DFT results

compound	symmetry	functional	result
Re6RhPt	P-6m2, No. 187	r2SCAN	Vzz(Rh) -2.73 ×10²¹ V/m²; (Vxx − Vyy)/Vzz at the Rh site 0.00
Pb2UO5	C2/c, No. 15	r2SCAN	Vzz(Pb) 14.6 ×10²¹ V/m²; (Vxx − Vyy)/Vzz at the Pb site 0.70; Vzz(U) 31.3 ×10²¹ V/m²; (Vxx − Vyy)/Vzz at the U site 0.42
Y8PSe3S4	R-3m	r2SCAN	Vzz(P) -0.02 ×10²¹ V/m²; Vzz(Se) 1.52 ×10²¹ V/m²; (Vxx − Vyy)/Vzz at the Se site 0.26
BaGaGeH	P3m1, No. 156	r2SCAN	Vzz(H) 0.42 ×10²¹ V/m²; (Vxx − Vyy)/Vzz at the H site 0.00; unsigned quadrupole coupling constant (QCC) of H 0.029 MHz; max. NQR freq. (H) 0.022 MHz
AgCuI2	Pmn21, No. 31	r2SCAN+rVV10	Vzz(Ag) -1.37 ×10²¹ V/m²; (Vxx − Vyy)/Vzz at the Ag site 0.99; Vzz(Cu) -0.179 ×10²¹ V/m²; (Vxx − Vyy)/Vzz at the Cu site 0.75; unsigned quadrupole coupling constant (QCC) of Cu 0.951 MHz; max. NQR freq. (Cu) 0.518 MHz
ZrTi3Zn	P-1, No. 2	r2SCAN	Vzz(Zr) -3.95 ×10²¹ V/m²; (Vxx − Vyy)/Vzz at the Zr site 0.22; unsigned quadrupole coupling constant (QCC) of Zr 16.8 MHz; max. NQR freq. (Zr) 5.00 MHz
Y3Ni4Sn2	C2/m, No. 12	r2SCAN	Vzz(Sn) 9.10 ×10²¹ V/m²; (Vxx − Vyy)/Vzz at the Sn site 0.32
CsRbNaF3	P21/m	r2SCAN	Vzz(Cs) 10.1 ×10²¹ V/m²; (Vxx − Vyy)/Vzz at the Cs site 0.16; unsigned quadrupole coupling constant (QCC) of Cs 0.835 MHz; max. NQR freq. (Cs) 0.178 MHz; Vzz(Rb) -1.46 ×10²¹ V/m²; (Vxx − Vyy)/Vzz at the Rb site 0.55
Nb3In	Pm-3n, No. 223	r2SCAN	Vzz(Nb) 8.28 ×10²¹ V/m²; (Vxx − Vyy)/Vzz at the Nb site 0.00; unsigned quadrupole coupling constant (QCC) of Nb 64.1 MHz; max. NQR freq. (Nb) 10.7 MHz; Vzz(In) 0.00 ×10²¹ V/m²
DyRu2Si2	I4/mmm, No. 139	r2SCAN	Vzz(Ru) 6.14 ×10²¹ V/m²; (Vxx − Vyy)/Vzz at the Ru site 0.00; unsigned quadrupole coupling constant (QCC) of Ru 68.3 MHz; max. NQR freq. (Ru) 20.5 MHz; Vzz(Si) 2.19 ×10²¹ V/m²; (Vxx − Vyy)/Vzz at the Si site 0.00
GeP2	Pa-3	r2SCAN	Vzz(Ge) -0.33 ×10²¹ V/m²; (Vxx − Vyy)/Vzz at the Ge site 0.00; unsigned quadrupole coupling constant (QCC) of Ge 1.59 MHz; max. NQR freq. (Ge) 0.264 MHz; Vzz(P) 2.34 ×10²¹ V/m²; (Vxx − Vyy)/Vzz at the P site 0.00
Ca8Pd2Sn	C2/m, No. 12	r2SCAN	Vzz(Pd) -2.78 ×10²¹ V/m²; (Vxx − Vyy)/Vzz at the Pd site 0.50; unsigned quadrupole coupling constant (QCC) of Pd 44.3 MHz; max. NQR freq. (Pd) 12.7 MHz; Vzz(Sn) 8.36 ×10²¹ V/m²; (Vxx − Vyy)/Vzz at the Sn site 0.43
Ca2AgAu6	P-3m1, No. 164	r2SCAN	Vzz(Ca) 0.73 ×10²¹ V/m²; (Vxx − Vyy)/Vzz at the Ca site 0.00; unsigned quadrupole coupling constant (QCC) of Ca 0.724 MHz; max. NQR freq. (Ca) 0.155 MHz; Vzz(Ag) -9.07 ×10²¹ V/m²; (Vxx − Vyy)/Vzz at the Ag site 0.00
Pr3RuO7	Amm2	r2SCAN	Vzz(Ru) 8.72 ×10²¹ V/m²; (Vxx − Vyy)/Vzz at the Ru site 0.09; unsigned quadrupole coupling constant (QCC) of Ru 97.0 MHz; max. NQR freq. (Ru) 29.1 MHz
Ta4NbMo3	Pmmm	r2SCAN	Vzz(Nb) 0.87 ×10²¹ V/m²; (Vxx − Vyy)/Vzz at the Nb site 0.69; unsigned quadrupole coupling constant (QCC) of Nb 6.71 MHz; max. NQR freq. (Nb) 1.07 MHz
Ag2InAl	P4/mmm, No. 123	r2SCAN	Vzz(Ag) 1.76 ×10²¹ V/m²; (Vxx − Vyy)/Vzz at the Ag site 0.00; Vzz(In) 5.13 ×10²¹ V/m²; (Vxx − Vyy)/Vzz at the In site 0.00; unsigned quadrupole coupling constant (QCC) of In 95.7 MHz; max. NQR freq. (In) 15.9 MHz